First-principles data

r2SCAN gives Mo9 Ta3 W4 (space group Pm-3m) (ε_biax = +1.6% in the (110) plane) a mass density of 13.57 g/cm3, an average nearest-neighbor distance of 2.739 Å, a smallest first-neighbour distance of molybdenum of 2.730 Å, a maximum first-shell bond length around molybdenum of 2.817 Å and a lattice strain perpendicular to the (110) planes of -1.458 %. r2SCAN gives Mo5 Ti1 (space group Cmmm) a mass density of 9.364 g/cm3, an average nearest-neighbor distance of 2.708 Å, a cell parameter a of 4.444 Å, a lattice constant b of 9.460 Å, a unit-cell edge length c of 4.451 Å and an average nearest-neighbor distance at the 8-coordinate Ti site of 2.738 Å. HSE06 gives Cs2 Ge1 Se4 Zn1 (space group P4/nbm) a mass density of 4.657 g/cm3, an average nearest-neighbor distance of 2.664 Å, a cell parameter a of 8.670 Å, a unit-cell edge length c of 6.828 Å and an average nearest-neighbor distance at the 10-coordinate Cs site of 3.675 Å. HSE06 gives Li2MgF4 (space group Cmmm) a mass density of 2.634 g/cm3, an average nearest-neighbor distance of 1.988 Å, a cell parameter a of 5.747 Å, a lattice constant b of 8.446 Å, a unit-cell edge length c of 2.966 Å and a F-site bond distance averaged over the first neighbor shell of 2.043 Å.